crystal & case & method & remark & result \\
\hline
monoclinic Ga$_{2}$O$_{3}$ & W incorporated on the Ga sublattice, octahedral Ga site, charge +3, no free-carrier scattering, 1e20 defects/cm³ & PBEsol (partly with r²SCAN force constants) + T-matrix and Boltzmann transport & the same calculation in r2SCAN missed its lab check on dopants that give free carriers; the defect's scattering is probably a little low; the change in the bonds probably reaches beyond the atoms calculated; the longest shear waves are probably too slow & mean phonon-defect scattering rate (1 THz) 17 ns⁻¹ \\
bcc Mo(110) / Mo-terminated A15 Mo3Al(001) junction & listed from the bottom up, matched at 14:4 surface cells, strained by up to 2.3%, close-packed rows parallel & r2SCAN meta-GGA & this method missed its lab check; an idealized interface; a lower structure may exist & work of adhesion (between the lower Mo and the upper Mo3Al) 4.58 J/m² \\
β-Si$_{3}$N$_{4}$(0001) slab capped with 6.0 OH/nm² and 6.0 NH/nm² & etch step (*N)2(*NH)SiF + HF(g) + NH3(g) → (*N)(*NH)SiF2 + *NH + NH3(g) (HF breaking the Si-N back bond (to *N), with NH3 as the proton's relay), 1.50 nm² cell & r²SCAN+rVV10 & this method missed its lab check on barriers; a better way to the gas may need less; the surface is metastable, as it has a lower form & overall barrier (largest rise from any state to a later one, desorption included) 1.28 eV \\
gas-phase ion-pair formation e⁻ + BiPh2 → BiPh⁺ + Ph⁻ + e⁻ & - & PBE0-D3(BJ)//ωB97X-D3(BJ) & not checked against measurements & thermochemical threshold energy at 0 K 8.52 eV \\
bare Cu(111) & reaction [C4H10O3P]* + HfCp(NMe2)3 → NMe2* + [C4H10O3P]Hf(C5H5)(NMe2)2* (HfCp(NMe2)3 = (cyclopentadienyl)tris(dimethylamido)hafnium) at a full inhibitor layer of butylphosphonic acid (bound by BuPO3H2 → PC4H10O3* + ½ H2; 5.4 per nm²), 1.48 nm² cell, gas at 10 Pa & transition-state theory on rev-vdW-DF2//r²SCAN+rVV10 & not checked against measurements; a higher saddle may lie on the way; a surface atom is drawn up, over an unknown barrier; an inhibitor lifts off the surface, over an unknown barrier; from a constrained structure, not a true saddle; the true top may be higher; with estimated vibrations & Arrhenius activation energy of the reaction from the adsorbed state (250 °C) 0.62 eV; log10 of the rate constant of the reaction from the adsorbed state in s⁻¹ (250 °C) 6.8; log10 of the forward rate per site in s⁻¹, ignoring the reverse reaction (250 °C) -4.6 \\
the gas-phase reaction POCl3 + HF → POFCl2 + HCl & - & ωB97M-V//PBE0-D3(BJ) & not checked against measurements; the barrier from the reactants' complex may be much higher & activation enthalpy at 298 K (one step, from separated reactants) 192.7 kJ/mol; Gibbs energy of activation at 298 K and 1 bar (one step, from separated reactants) 231 kJ/mol; Gibbs energy of activation at 500 K and 1 bar (one step, from separated reactants) 259 kJ/mol; Gibbs energy of activation at 700 K and 1 bar (one step, from separated reactants) 286 kJ/mol \\
adsorbate-free W (110) facet & surface W atom (bonded to 10 W, and to Cl of the adsorbate; level with the adsorbate-free surface's top heavy atom; one of 4 alike) beside reacted SiH2Cl2 (split into SiH2 (on W) and 2 × Cl (on W)), coverage 0.88 per nm² & RPBE ΔSCF on r²SCAN+rVV10 geometries & its lab check passed, but had no case like this; other products may be lower & core-level W 4f7/2 binding energy (from the Fermi level, calibrated to one measured line) 31.27 eV; core-level W 4f7/2 binding-energy shift (relative to the substrate's own line) -0.12 eV \\
H-covered In0.5Ga0.5P(001)-2×2 & band of the bend of PH bonded to Ga, In and P (the higher in wavenumber of 2 such; one mode per cell) at the reacting site before the step PH3(g) + H* → PH2* + H2(g) (at a surface P atom; with one H on each dimer), 1.3 nm² cell & rev-vdW-DF2 & - & harmonic wavenumber 719 cm-1 \\